Calculated properties

Formula & Space group & Theory & Unscreened free-carrier plasma energy ħω_p [eV] & Smallest principal Drude plasma energy ħω_p [eV] & Q_LSP (−ε′/ε″) at 633 nm & αs (opaque sample) [%] & T_vis of a 10 nm film [%] & Hyperbolic spectral bandwidth Δ(ħω) [eV] \\
\hline
InPt6Mn & P4/mmm, no. 123 & r²SCAN & 5.33 & 5.18 & 0.03 & 36 & 16 & 0.00 \\